When a (110)-oriented surface of MgTa$_{4}$Rh$_{5}$ in #123 (8.2-Å-thick slab) is calculated with hybrid DFT (HSE06), the calculated band gap is 0.00 eV.